Simulation summary

HSE06 gives Ca2Sr2SiGe [P-4m2] a V/N of 34.1 Å³ per atom. WC predicts that Fe3Ni [P4/mmm] (remark: doubtful: it includes the strain energy of another functional's geometry) has an energy relative to the R-3m phase of 15.63 meV/atom. r²SCAN gives MoCo2Al [Fm-3m] an electronic DOS in a window of about ±0.2 eV centered on the Fermi energy of 0.539 states/eV per atom, a ⟨vF⟩ of 3.157 10⁵ m/s, a spin polarization P close to the Fermi level of 95.50 % and a maximum local spin moment of 1.375 μB. r²SCAN gives KCdCrBr6 [P312] ((0001)-plane biaxial strain: -0.5%) a V/N of 32.7 Å³ per atom. WC predicts that HgMn3Se3Te [P3m1] (remark: not the ground state) has a maximum local spin moment of 4.285 μB. r²SCAN predicts that Ag6TeO6 [R-3] has a V/N of 14.3 Å³ per atom. r2SCAN0 gives CdZn7S5Se3 [P3m1] a computed lowest direct bandgap of 3.369 eV. MACE-MPA-0 (machine-learned potential) predicts that Lu2PBi [P4/nmm] has a ΔEf of -0.84 eV atom⁻¹. PBEsol predicts that Cd4Te3Se [P-43m] (+1.6% biaxial strain in the (001) plane) has an electron band mass of 0.05 m_0. HSE06 predicts that epsilon-Au3In has an electronic DOS in a window of about ±0.2 eV centered on the Fermi energy of 0.249 states/eV per atom. LDA+SOC predicts that Zr6GaP2 [P-62m] ((0001)-plane biaxial strain: -1.5%) has a computed energy gap of 0.00 eV. PBEsol predicts that BaAu5 [P6/mmm] has a ΔEf of -0.29 eV atom⁻¹. r²SCAN gives Cs2CdZnF6 [P4/mmm] (ordered P4/mmm structure with 67% unlike-atom pairs) an E − E(Fm-3m ordering) of 8.594 meV/atom. PBEsol predicts that SrPbGeSe4 [Ama2] (+1.2% shear strain between [100] and [010]) has a computed energy gap of 1.31 eV. WC predicts that TiTaRu3Al3 [Pmm2] (remark: doubtful: it includes the strain energy of another functional's geometry) has a ΔEf of -0.39 eV atom⁻¹. PBEsol predicts that Mn2IrO4 [Imma] (ordered Imma structure with 62% unlike-atom pairs) (remark: not the ground state) has an electronic DOS in a window of about ±0.4 eV centered on the Fermi energy of 0.606 states/eV per atom, a spin polarization P close to the Fermi level of -34.60 %, a highest Γ-point phonon frequency of the simulation cell of 617.3 cm⁻¹, a maximum local spin moment of 3.876 μB and an E − E(Cmmm ordering) of 106.9 meV/atom. WC predicts that IrGa2Al6 [P-62m] has an electronic DOS in a window of about ±0.2 eV centered on the Fermi energy of 0.293 states/eV per atom. rVV10 gives C4H2N10O7 [Pc] (at 1.5 GPa) a longest C bond length in the first coordination shell of 1.448 Å and a volume strain εV of -6.602 %. HSE06 gives Sr2HfPtO6 [C2/m] (at 10 GPa) an electron band mass of 0.46 m_0. rigid-ion Morse (force field) gives CaZrSiGeO7 [P1] ((001)-plane biaxial strain: -0.8%) a V/N of 13.0 Å³ per atom. HSE06 gives LiNbO3-type ZnPbO3 [R3c] a computed lowest direct bandgap of 1.130 eV. PET-OMat-S (machine-learned potential) predicts that Au2SnBi [Pmmn] has a lowest ω_opt(Γ) (< 0 if imaginary) of 19.87 cm⁻¹. SevenNet-l3i5 (machine-learned potential) gives Zr4O2SbS [P-6m2] (remark: doubtful: it relaxed to a cell whose proportions differ from the given one's by over 8%; without LO-TO splitting) a top zone-centre optical mode of 404 cm⁻¹. PET-OMat-S (machine-learned potential) predicts that HfTi2MoC2N2 [C2] (C2 site ordering) has a polycrystalline shear modulus in the Voigt-Reuss-Hill approximation of 165.6 GPa, a Young's modulus E in the Hill approximation of 406.1 GPa, a highest Γ-point phonon frequency of the simulation cell of 690.4 cm⁻¹, an E − E(Imm2 ordering) of -9.274 meV/atom, a ν (Hill average) of 0.226 and an aggregate compressional wave velocity VP of 7.517 km/s. HSE06 gives MgZrPdZn [F-43m] an electronic DOS in a window of about ±0.2 eV centered on the Fermi energy of 0.376 states/eV per atom and a ⟨vF⟩ of 5.176 10⁵ m/s. vdW-DF-C09 gives LaTaSbO6 [P312] an electronic DOS in a window of about ±0.2 eV centered on the Fermi energy of 0.460 states/eV per atom. HSE06 predicts that CsRbLa2O4 [P-6m2] (uniaxial strain ∥ [1-100]: -3%) has a cell parameter a of 3.667 Å, a unit cell dimension c of 13.52 Å, a theoretical density of 5.786 g/cm3, a mean nearest-neighbour distance of 2.572 Å, a shortest O–neighbor distance in the first coordination shell of 2.422 Å and a longest O bond length in the first coordination shell of 2.467 Å. SevenNet-0 (machine-learned potential) gives HfFeSb [P6_3mc] a V/N of 18.2 Å³ per atom. PBEsol predicts that Ta2W7 [P-3m1] (on the lattice of V2W7) has an electronic DOS in a window of about ±0.2 eV centered on the Fermi energy of 0.358 states/eV per atom. r2SCAN-L predicts that CoAg2Al2 [R3m] (spins ferromagnetic) (remark: doubtful: it includes the strain energy of another functional's geometry) has a ΔEf of 0.05 eV atom⁻¹. LDA predicts that MgScIr4 [F-43m] has an electronic DOS in a window of about ±0.2 eV centered on the Fermi energy of 0.896 states/eV per atom. mBEEF gives Mn2S3 [R-3c] (at 4.5 GPa) a computed energy gap of 0.00 eV.